{"compound": "LaCrO3", "space_group": "Pnma", "method": "r²SCAN+U", "remark": "without scattering by spins", "κL along a at 600 K (BTE, r2SCAN+U) [W/mK]": 3.37, "b-axis κL at 600 K from the phonon BTE with r2SCAN+U [W/mK]": 2.73, "c-axis lattice thermal conductivity at 600 K from the Boltzmann transport equation with r2SCAN+U [W/mK]": 3.43, "r2SCAN+U Boltzmann-transport lattice thermal conductivity κl along the highest-κ direction at 600 K [W/mK]": 3.43, "orientation-averaged κph at 600 K with all elements monoisotopic (Boltzmann transport, r2SCAN with a Hubbard U correction) [W/mK]": 3.19}
{"compound": "KVO2(SeO4)·H2O", "space_group": "P21/c", "system": "(001) surface", "method": "DFT (r2SCAN)", "surface energy σ [J m⁻²]": 0.29}
{"compound": "hexagonal Ca1 Pb1 Pd1 (20-21)", "space_group": "No. 189", "method": "DFT (r2SCAN)", "surface energy σ [J m⁻²]": 0.79}
{"compound": "orthorhombic Cs2 Cu2 Te4 Ti1", "space_group": "No. 21", "method": "r²SCAN+rVV10", "κph,a (300 K, r2SCAN BTE) [W/mK]": 1.56, "κ_lat,b (300 K, BTE, r2SCAN) [W/mK]": 1.07, "phonon thermal conductivity along the c axis at room temperature from r2SCAN Boltzmann transport calculations [W/mK]": 1.44, "κ-weighted median phonon MFP (r2SCAN, BTE, 300 K) [nm]": 20.4, "r2SCAN-BTE orientationally averaged lattice thermal conductivity at room temperature in the isotopically pure limit [W/mK]": 1.37, "Γ_4ph/Γ_total of heat-carrying phonons at room temperature (r2SCAN, BTE) [%]": 12.9}
{"compound": "trigonal Bi1 La1 Mn4 O12", "space_group": "No. 162", "method": "r²SCAN+U", "net magnetic moment μ [μ_B/atom]": 0.00}
{"compound": "Sc7Ge2Te2", "space_group": "Imm2", "method": "r²SCAN+rVV10", "incompressibility [GPa]": 79}
{"compound": "Cd3TeS2", "space_group": "Cc", "method": "hybrid DFT (HSE06)", "computed band-gap energy [eV]": 1.65}
{"compound": "tetragonal Bi1 O4 Sc1", "space_group": "No. 109", "method": "r²SCANh", "computed smallest direct gap [eV]": 1.28, "computed band-gap energy (incl. SOC) [eV]": 1.31, "density [g/cm^3]": 6.87, "energy relative to competing phases [meV/atom]": 45}